DFT results

PtSn₂–In₂AsP(001) interface
functional: r²SCAN
interface energy: 0.70 J/m²

tetragonal ZrCuSiP in P4/nmm
functional: HSE06 + spin-orbit coupling
undoped Seebeck coefficient with scattering by density of states (300 K): 7 μV/K
undoped Seebeck coefficient with scattering by density of states (600 K): 9 μV/K

tetragonal Sr₅Ag₂In in I4/mcm
functional: r²SCAN
field gradient Vzz (In): 0.91 ×10²¹ V/m²
field gradient's asymmetry (In): 0.00
quadrupole coupling size (In): 17.0 MHz
highest NQR line (In): 2.83 MHz

orthorhombic barium metaniobate in Pbam, missing niobium atom, in the growth environment that most promotes this defect
functional: r²SCAN with HSE06 band edges
formation energy with Fermi level in mid gap: 5.15 eV

orthorhombic LaY₂Ir in Pnma
functional: r²SCAN
field gradient Vzz (Ir): 33.8 ×10²¹ V/m²
field gradient's asymmetry (Ir): 0.38
quadrupole coupling size (Ir): 667 MHz
highest NQR line (Ir): 341 MHz

orthorhombic thorium heptaphosphide in P2₁2₁2₁
functional: r²SCAN
energy above hull: 29 meV/atom

monoclinic LuCOB in Cm, holes
functional: HSE06 + spin-orbit coupling
Seebeck coefficient at 300 K (doping 1e+18 per cm³): 703 μV/K
Seebeck coefficient at 300 K (doping 1e+19 per cm³): 505 μV/K
Seebeck coefficient at 300 K (doping 1e+20 per cm³): 309 μV/K
Seebeck coefficient at 300 K (doping 1e+21 per cm³): 127 μV/K

gamma-BIBO, lead incorporated on the bismuth sublattice, in the growth environment that most promotes this defect
functional: r²SCAN with HSE06 band edges
formation energy with Fermi level in mid gap: 0.19 eV

cubic KLi₄Cu₃Cl₁₂ in Im3̄
functional: HSE
calculated band gap: 0.4 eV

monoclinic La₂Cr₂C₂N in C2/m
functional: r²SCAN + spin-orbit coupling
magnetic anisotropy constant: 0.022 MJ/m³
magnetic anisotropy energy: 0.0070 meV per magnetic atom

hexagonal Sr₂Au₃Al₆ in P6̄2m
functional: r²SCAN
quadrupole coupling size (Au): 178 MHz
highest NQR line (Au): 91.2 MHz

hexagonal NbCoB in P6̄2m
functional: r²SCAN + spin-orbit coupling
magnetic anisotropy constant: -0.34 MJ/m³
magnetic anisotropy energy: -0.071 meV per magnetic atom